- GaAlN2 in R3m, -0.5% uniaxial strain along [11-20]: r2SCAN volume 10.9 Å³ per atom
- Hg4ZnSe2Te3 in R3m, No. 160, biaxially strained by -1% in the (11-20) plane: r2SCAN volume 31.4 Å³ per atom